{"formula": "Mn₂Au₃Al", "sg": "P4mm, #99", "case": "(110) facet, slab thickness = 4.8 Å", "xc": "r2SCAN", "remark": "doubtful", "electronic density of states near the Fermi level (within about 0.2 eV) [states/eV per atom]": 0.390, "electron spin polarization in an energy window around EF [%]": -24.82}
{"formula": "TiCoSi", "sg": "P-62m", "case": "V substituting for Ti, 1 in 9", "xc": "PET-OMat-S (machine-learned potential)", "energy of substitution [eV]": 0.71}
{"formula": "HfPt₂S₃Se₃", "case": "Te substitutional on S (TeS) (site 2 of 3) in a sheet, on 1 of 9 sublattice sites", "xc": "PBEsol", "IP [eV]": 5.30}
{"formula": "Ca₂CdSb₂", "sg": "Cmc2₁, #36", "case": "(100) facet, slab thickness = 9.2 Å", "xc": "LDA", "remark": "doubtful: it includes the strain energy of another functional's geometry", "surface energy per unit area [J m-2]": 0.86}
{"formula": "Pt₁₆Au₂Ag₉", "sg": "Imm2, #44", "case": "near configuration", "xc": "HSE06", "remark": "doubtful: it includes the strain energy of another functional's geometry", "energy change ΔE on forming the pair from isolated defects [eV]": 0.001}
{"formula": "Y₄RuIr₂", "sg": "R3̄m, #166", "case": "(0001) facet, slab thickness = 15.5 Å", "xc": "BLYP", "remark": "doubtful: it includes the strain energy of another functional's geometry", "surface energy per unit area [J m-2]": 0.76}
{"formula": "Ag₂AlTe₃", "sg": "Cc, #9", "case": "neutral Al vacancy (VAl), 36 atoms/cell", "xc": "HISS", "electronic density of states near the Fermi level (within about 0.4 eV) [states/eV per atom]": 0.427}
{"formula": "ordered NbCoSi₀.₇₅Ge₀.₂₅", "sg": "P4̄3m, #215", "xc": "HSEsol", "computed Eg [eV]": 1.58}
{"formula": "TaPd₆Zn", "sg": "P4/mmm, #123", "case": "neutral Zn vacancy (VZn), 32 atoms/cell", "xc": "r2SCAN", "average outward breathing displacement of the defect's nearest neighbours [Å]": 0.010, "maximum displacement of a host atom from its unrelaxed position [Å]": 0.066}
{"formula": "UPdIn", "sg": "P31m, #157", "case": "neutral In on the Pd site (InPd) (next to 6 In and 3 U), 27 atoms/cell", "xc": "HSE03", "electronic density of states near the Fermi level (within about 0.4 eV) [states/eV per atom]": 0.558, "electron spin polarization in an energy window around EF [%]": 27.97, "net spin magnetisation per cell [Bohr magnetons]": 23.32, "largest single-site spin moment (m_max) [Bohr magnetons]": 2.610}
{"formula": "LaAu7Zn5", "sg": "C2", "case": "Cu substituting for Au (next to 9 Au, 1 La and 4 Zn), 1 in 14", "xc": "PBEsol", "electronic density of states near the Fermi level (within about 0.4 eV) [states/eV per atom]": 0.359}
{"formula": "Ba₈AuN₂", "sg": "C2/m, #12", "case": "Sr substitutional on Ba (SrBa) (6-fold site), dopant: Sr, 6.25%", "xc": "r2SCAN", "a [Å]": 16.37, "lattice parameter b [Å]": 9.795, "cell parameter along the c axis [Å]": 7.437, "average distance from the dopant site to its nearest neighbor [Å]": 2.375, "relative variation of the volume per atom [%]": -1.562}
{"formula": "HfSTe", "sg": "P21/m", "xc": "r2SCAN+D3(BJ)", "a [Å]": 6.543, "lattice parameter b [Å]": 3.803, "cell parameter along the c axis [Å]": 6.683, "theoretical density [g/cm³]": 6.784, "nearest-neighbor distance averaged over all atoms [Å]": 2.643, "conventional-cell β [degrees]": 95.39}
{"formula": "Sc₃NO₃", "sg": "P2₁/m, #11", "xc": "r2SCAN+D3(BJ)-ATM", "hole effective mass (harmonic mean over directions) [m0]": 1.188}
{"formula": "Nb₈Ni", "sg": "I4/mmm, #139", "case": "(100) facet, slab thickness = 14.3 Å", "xc": "BEEF-vdW", "work function Φ [eV]": 3.86}
{"formula": "ordered Cd₀.₈Zn₀.₂S₀.₈Se₀.₂", "sg": "Imm2, #44", "case": "(010) facet, slab thickness = 4.1 Å", "xc": "HSE03+SOC", "IP [eV]": 6.24}